HSE06 on r2SCAN geometries predicts that an O atom (bonded to 1 In, 1 Ga and 2 Zn; 3.09 Å from the defect) at an O vacancy holding two H (charge 0; as two H on metals; the missing O was bonded to 1 In, 1 Ga and 2 Zn; nearest metals Ga at 1.9 Å, Zn at 2.2 Å, In at 2.4 Å, Zn at 2.5 Å and Ga at 3.5 Å) in non-crystalline InGaZnO4 formed by cooling at 3 kelvin per picosecond (remark: such values missed their lab check; a learned potential made the glass) has a ¹⁷O QCC (C_Q) of 2.53 MHz.